- bare β-Mo2N(001), etch step *NH2 + *NH → *N + NH3(g) (NH3 forming from NH2 and a neighbouring NH; once the site has reacted with 3 HCl), 1.44 nm² cell: transition-state theory on r2SCAN+rVV10 (remark: not checked against measurements; r2SCAN+rVV10's magnetism here may be an artefact; the initial surface may have a lower form; the surface is metastable, as it has a lower form) log10 of the first-order rate constant k (s⁻¹) for crossing the barrier at 25 °C -15.5, log10 of the first-order rate constant k (s⁻¹) for crossing the barrier at 250 °C -3.0, log10 of the first-order rate constant k (s⁻¹) for crossing the barrier at 600 °C 3.6
- the aqueous cleavage of the Si-O bond of Si(OH)F2-OSiH3 (a cluster model of SiO2) by water, 2 further explicit waters, in pure water, associative path: PBE0-D3(BJ)/SMD//B3LYP-D4 (remark: this method missed its lab check; the change with temperature is unreliable) log₁₀(k_TST/s⁻¹) per bond (pure H₂O, 80 °C) 3.4, log₁₀(k_TST/s⁻¹) per bond (pure H₂O, 160 °C) 3.6
- thermal IrCp(C4H6) + O2 + H2 three-pulse ALD cycle depositing Ir on Ir(211), doses: 10 Pa for 2 s then 100 Pa for 10 s then 100 Pa for 10 s, with 5 s purges: a mean-field microkinetic model on r2SCAN+rVV10//rev-vdW-DF2 (worse than guessing on published processes) (remark: this model missed its lab check; every site acts as a step edge in the model; the precursor already loosens a ligand as it lands; the model has no sink for the precursor's carbon, so any that stays limits growth; no growth of Ir; that may be false, as this functional puts deposition too far uphill; not yet steady) net GPC (Ir, 200 °C) 0.033 atoms/nm²
- bare Re(0001) surface, ordered monolayer of the phosphonic acid C8H19O3P (R-PO(OH)2 → RPO3H* + ½ H2, R = octyl), 5.08 molecules per nm², 1 per cell: optB88-vdW on rev-vdW-DF2 geometries (remark: this kind of calculation missed its lab check; such changes were mostly too negative; noisy by about 0.05 eV) WF shift vs. uncoated substrate -2.70 eV
- Au diffusion along the Rh(111)/Al-terminated α-Al2O3(0001) coincidence interface, matched at 3:1 surface cells, rotated by 30°, Al2O3 strained by -2.2% and -2.2%: RPBE (remark: the same calculation in r2SCAN missed its lab check; an idealized interface; the cell's two interfaces act on each other across the thin layer) E_m of the substitutional Au–Rh vacancy pair along [-101] 1.60 eV, E_m of the substitutional Au–Rh vacancy pair along [1-21] 1.60 eV
- 4H-silicon carbide, Fe_Si center, on the hexagonal site of Si, net spin 4 μB at charge 0 and 5 μB at charge -1: DD-r2SCAN (remark: from an extrapolated curve; such barriers missed their lab check, and real ones can be far lower) classical hole trapping barrier from configuration-coordinate potential energy curves, defect charge -1 before capture 0.56 eV
- amorphous In-Ga-Zn-O (In:Ga:Zn = 1:3:6), Zn atom (bonded to 4 O at 1.93 to 2.07 Å), defect-free, quenched sample 6: r2SCAN with semicore states (remark: such values missed their lab check; a learned potential made the glass; the sign means little, as η is near 1) C_Q (e²qQ/h) of ⁶⁷Zn -18.4 MHz
- Si2H6* → 2 SiH3* step on Mo(110) bearing an adlayer of 1.7 (CH3)3CN/nm², 1.75 nm² cell: r2SCAN+rVV10//rev-vdW-DF2 (remark: the same calculation in rev-vdW-DF2 missed its lab check on clean surfaces' barriers; an adsorbed state may be short-lived; the path may rise further; only an estimate, as no saddle converged; further bonds break past the saddle) reverse E_a relative to isolated adsorbed products 5.05 eV